Calculated properties

1. L12 Al$_{3}$Sc: r²SCAN logarithmic mean energy of the phonons that couple 29.6 meV, product of λ and the phonons' mean square energy in r2SCAN 206 meV²
2. BaCu2Ga (space group P63/mmc): GGA-PBEsol logarithmic mean energy of the phonons that couple 7.9 meV, London penetration depth without defects 51 nm, coherence length without defects 346 nm, spread of the superconducting gap over the Fermi surface 69 %, product of λ and the phonons' mean square energy 65 meV²